r²SCAN predicts that an In atom (bonded to 6 O at 2.13 to 2.38 Å) in non-crystalline In-Zn oxide of metal composition In:Zn = 2:1 (defect-free, melt-quenched sample 5) (remark: such values missed their lab check, which had only other elements; a learned potential made the glass) has a ¹¹⁵In quadrupole coupling C_Q (eQV_zz/h) of 123 MHz and an asymmetry parameter η of the electric field gradient tensor of 0.72.